First-principles data

formula; system; method; NQCC of ¹¹⁵In [MHz]; spin-up minus spin-down electron count in the atom's Voronoi cell [electrons]
bixbyite diindium trioxide; Ru substituting for In (Ru_In), charge +1, spin 1, on the In site with 6 O at a mean 2.18 Å, about Ci symmetry, nucleus: In with 6 O at 2.11 to 2.22 Å, 3.83 Å from the atom with the most spin, mean of 2 alike; r2SCAN on HSE06 geometries; -134; 0.003